Crystal, Space group, System, Method, Remark, Result
InSbO4, P21/c, -, Boltzmann equation in r2SCAN, -, fractional contribution of intermode tunnelling to κph at room temperature from the phonon Boltzmann equation in r2SCAN 1.11 %; anisotropy factor κ_lat(max)/κ_lat(min) at room temperature from the BTE with the r2SCAN meta-GGA 1.37; minimum over directions of the lattice thermal conductivity κl at room temperature from r2SCAN Boltzmann transport 18.99 W/(m K); mean phonon Γ/ω at room temperature (r2SCAN BTE) 0.93 %; lattice thermal conductivity (κxx + κyy + κzz)/3 at room temperature in r2SCAN 21.4 W/(m K)
V₂Mg₃O₈, C2/m, -, the Bethe-Salpeter equation for an X-ray absorption spectrum (on r2SCAN's bands), at one of O's 3 sites, σ_abs at the first O K-edge XAS peak (BSE) 1.69 Mb
CdOHCl, P6₃mc, -, HSE06+D3, -, "calculated smallest direct band-gap energy Eg,dir 4.09 eV; crystal density 4.68 g cm⁻³; ΔE vs. competing phases -33 meV atom⁻¹"
AgHg2GaTe4, I-42m, -, r2SCAN+rVV10, -, average volume per atom 32.4 Å^3/atom
TbRbO₂, R3̄m, -, r2SCANh, -, average volume per atom 17.2 Å^3/atom
Nb₃Sr₅O₁₃, P6₃/m, -, DFT-HSE06, -, calculated bandgap energy 3.59 eV
MnCuGa, P63/mmc, -, r2SCAN+rVV10, -, maximum on-site magnetic moment 3.82 μB; saturation magnetisation μ_0M_s 0.00 T; magnitude of the spin polarization at the Fermi level 0.00 %; FM stabilisation energy against the most favourable competing order -29 meV per magnetic atom
Hg2GeSiAs4, I-4, (102) surface, DFT-PBEsol, -, surface energy σ 0.53 J m⁻²
Ta₅Ge₃, I4/mcm, -, DFT-r2SCAN, -, plasma energy along the a direction 4.03 eV; Drude plasma frequency for E ∥ b 4.03 eV; plasma frequency for light polarized along c 3.76 eV
ScSbS₃, Pnma, -, a fit to the RPA's screening (on r2SCAN's bands), -, screening wavenumber 1.26 Å⁻¹
In₂TiMg, P4/mmm, "wavelength: 633, thickness: 10", "PBEsol, for the best-conducting or the mean polarisation", above a zero of ε1 at 0.78 eV that is too damped to count, first plasmon energy Ep (best-conducting or mean polarisation) 12.53 eV
orthorhombic CuS, -, -, r2SCAN+rVV10, -, minimum plasma energy over polarizations 1.38 eV; intermediate principal plasma energy normalized to the largest 0.99; flat-surface solar absorptance 60 %; visible light transmittance of a film 10 nm thick 69 %; −ε′/ε″ (633 nm) 0.00; R(633 nm) 13 %
Hf₂ON₂, P1, -, "HSE06, of the electrons alone, at long wavelengths", -, Δn 0.042; optical index n 2.449
Zn₂SeS, R3m, -, DFT-r2SCAN, -, compression modulus 71 GPa
Ca6N3I2Br, P-3m1, -, DFT-r2SCAN, -, r2SCAN electronic dielectric constant 4.95
Mo₃Ba₂O₁₀, C2/m, -, DFT-HSE06, -, calculated bandgap energy 0.00 eV
Hf3TiN2, Amm2, -, DFT-r2SCAN, -, enthalpy of formation -1.35 eV/atom
SrGa2Sb2O7, R32, (0001) surface, DFT-r2SCAN, -, ionisation energy 5.99 eV
HfAsTe, Immm, -, DFT-r2SCAN, "without scattering by electrons; metallic, and in good metals electrons carry most of the heat; the lattice part leaves out scattering by electrons, so may be too high", "r2SCAN phonon thermal conductivity in the a direction at room temperature from Boltzmann transport theory 13.28 W/(m K); BTE-calculated b-direction phonon thermal conductivity κph at room temperature in r2SCAN 13.92 W/(m K); lattice thermal conductivity along the c axis at room temperature (BTE, r2SCAN) 9.72 W/(m K); Tr(κL)/3 of the isotopically pure material at room temperature (BTE, r2SCAN functional) 12.93 W/(m K); phonon thermal conductivity κph in the direction where it is highest, from the Boltzmann equation with r2SCAN at room temperature 13.92 W/(m K)"
ZnTi₂N MAX phase, -, -, DFT-r2SCAN, -, compression modulus 153 GPa
SnInAgS₄, Imma, -, "PBEsol, with HSE06's band energies", -, "acoustic phonon contribution to electron resistivity (to the nearest 5%) 0.00 %; electron momentum scattering time 56 fs; mobility of electrons along the most favourable axis, calculated with full matrix elements 560 cm²/(V s); absolute value of the Seebeck coefficient S at n = 10¹⁸ cm⁻³ (n-type, same model) 240 μV K⁻¹; electron density-of-states effective mass (HSE06) 0.18 m0; weighted electron mobility μ(m*_DOS/me)^(3/2) 39 cm²/(V s)"
AlGaAsP, I2₁2₁2₁, -, DFT-HSE06, -, average volume per atom 21.6 Å^3/atom
ZrAuGa, P-6m2, (0001) surface, DFT-r2SCAN, -, E_vac − EF 2.90 eV
Mg14CdZnO16, P4/mmm, -, r2SCANh, without LO-TO splitting, ω_max(Γ) 660 cm-1